First-principles data

| Compound | Symmetry | Method | Result |
|---|---|---|---|
| TiLi$_2$Cs$_2$Se$_4$ | C222 | r²SCAN with spin–orbit coupling | valence-band spin-splitting energy 0.00 meV; linear spin-splitting coefficient for holes 0.06 eV Å; spin splitting of the conduction band 0.00 meV |
| Zn$_2$Ni$_2$Sr | Fddd | r²SCAN | average Bader charge of Sr 1.37 e; average Bader charge of Ni -0.51 e; average Bader charge of Zn -0.17 e |
| CoY$_3$Ca | C2/m | r²SCAN | N_3d(E$_F$) of Ca in states/(eV·Ca atom) 0.48; N_4d(E$_F$) of Y in states/(eV·Y atom) 0.67; N_3d(E$_F$) of Co in states/(eV·Co atom) 0.22 |
| MnBi$_3$Ba$_4$O$_{12}$ | Im-3m | r²SCAN | bulk modulus B$_0$ 131 GPa |
| Pt$_2$NiW | Pmmm | r²SCAN | mean imaginary part of the interband dielectric function from 800 to 2500 nm 38 |
| Pt$_2$PdSr$_2$ | C2/c | r²SCAN | Pd quadrupolar coupling magnitude 113 MHz; highest NQR transition frequency for Pd 33.6 MHz |
| VO$_3$H$_3$ | P-1 | r²SCAN+U | nearest-neighbour O–H distance 0.98 Å; nearest-neighbour V–O distance 1.99 Å |
| Sn$_5$Tl$_2$La$_3$ | Cmmm | r²SCAN | distance between nearest tin atoms 3.02 Å; nearest-neighbour La–Sn distance 3.32 Å; nearest-neighbour Tl–Sn distance 3.33 Å |